First-principles data

With rev-vdW-DF2//r²SCAN+rVV10, we obtain for the reaction BCl3(g) → BCl2* + Cl* (dissociative adsorption; the two halves go to neighbouring atoms of two dimers in one row) at whichever two nearby dimer atoms give the lowest path (bare Si and bare Si) on clean (001) surface of silicon with 2×1 periodicity (A = 2.36 nm² per surface cell) (remark: not checked against measurements) a pre-reaction adsorption energy, negative when bound of -1.12 eV and a product energy referenced to the separated reactants, at the energetically preferred site found of -2.16 eV.